Simulation summary

Compound	Symmetry	Case	Functional	Result
CdSrCs2Cl6	Fm-3m	-1.6% biaxial strain in the (110) plane	r2SCAN	wavenumber of the lowest-lying optical phonon at the Brillouin zone centre (negative if imaginary) -35.59 cm^-1; average electronic part of the relative permittivity 2.751; n∞ (orientational average) 1.659
W2LaSi2C	P4/mmm	-	HSE06	wavenumber of the lowest-lying optical phonon at the Brillouin zone centre (negative if imaginary) 119.6 cm^-1
InGaS2	P21/m	+1.6% biaxial strain in the (010) plane	PBEsol	wavenumber of the lowest-lying optical phonon at the Brillouin zone centre (negative if imaginary) 37.02 cm^-1
Cu2WNbTa2	Cmmm	-	MACE-MPA-0 (machine-learned potential)	wavenumber of the lowest-lying optical phonon at the Brillouin zone centre (negative if imaginary) 47.02 cm^-1
Ti2NbSiC4	P3m1	-	HSE06	wavenumber of the lowest-lying optical phonon at the Brillouin zone centre (negative if imaginary) 84.33 cm^-1
B2 iron monosilicide	-	+2% biaxial strain in the (110) plane, other dimensions held	r2SCAN	wavenumber of the lowest-lying optical phonon at the Brillouin zone centre (negative if imaginary) 280.6 cm^-1
vacancy-ordered double perovskite cesium hafnium bromide	-	-	PBEsol	wavenumber of the lowest-lying optical phonon at the Brillouin zone centre (negative if imaginary) 29.17 cm^-1
Rh5Mg	R32	+2.4% biaxial strain in the (0001) plane	r2SCAN	wavenumber of the lowest-lying optical phonon at the Brillouin zone centre (negative if imaginary) 80.68 cm^-1
HgAu2SiS3Se	Cm	-	HSE06	wavenumber of the lowest-lying optical phonon at the Brillouin zone centre (negative if imaginary) 17.57 cm^-1
Au3SF2	Immm	+0.8% uniaxial strain along [100]	rVV10	wavenumber of the lowest-lying optical phonon at the Brillouin zone centre (negative if imaginary) -95.68 cm^-1
MgO2	Pa-3	-0.5% biaxial strain in the (001) plane	r2SCAN	wavenumber of the lowest-lying optical phonon at the Brillouin zone centre (negative if imaginary) 225.8 cm^-1; average electronic part of the relative permittivity 2.850; n∞ (orientational average) 1.688
CaBeSi2N4	I-4	-	r2SCAN+D4	wavenumber of the lowest-lying optical phonon at the Brillouin zone centre (negative if imaginary) 182.9 cm^-1; average electronic part of the relative permittivity 4.740; n∞ (orientational average) 2.177; birefringence Δn (ne − no) -0.017